CuNbP2O8 (space group P2_1/m) (at T = 300 K) was studied in DFT-r2SCAN, where its cubic-to-harmonic force ratio in percent at classical thermal displacements equals 13, its percentage of the inverse lifetime of heat-carrying phonons due to four-phonon collisions equals 20 and its percentage contribution of tunneling to thermal conductivity equals 9.